{"formula": "alpha-cristobalite SiO2 (101) surface carrying 4.9 × 10¹⁴ single silanols/cm²", "case": "band of the Si-O stretch of OH bonded to Si (mixed with the bend of OH bonded to Si; motion of the slab's own bonds; 6 modes per cell) at the reacting site before the step O-H* + SiMe3(NC4H8) → O-SiMe2(NC4H8)* + CH4, lateral cell size 1.6 nm²", "xc": "r2SCAN+rVV10", "remark": "such values missed their lab check in r2SCAN+rVV10", "intensity-weighted mean harmonic frequency [cm^-1]": 916, "ν̃_harm with H replaced by ²H [cm^-1]": 879}
{"formula": "H-terminated Si(100)-(2×1) (one H per dimer atom)", "case": "band of the N-C stretch of CH2 bonded to C and N (mixed with the C-C stretch of CH3 bonded to C; the lower in wavenumber of 2 such; one mode per cell) at the reacting site after the step Si-H* + Hf(NEt2)4 → Si-Hf(NEt2)3* + HNEt2, lateral cell size 1.2 nm²", "xc": "r2SCAN+rVV10", "remark": "the product may have lower forms", "harmonic vibrational frequency [cm^-1]": 873, "ν̃_harm with H replaced by ²H [cm^-1]": 732}